Simulation summary

Formula  Space group  Functional  Specific surface energy [J/m^2]
Mg5PdSi(112) slab  No. 123  r²SCAN  0.86
ZrSn2Se4(210) slab  No. 55  r²SCAN  0.08
Mg4P6N12Te(100) slab  No. 217  r²SCAN  2.01
TaNbN2(110) slab  No. 6  r²SCAN  2.60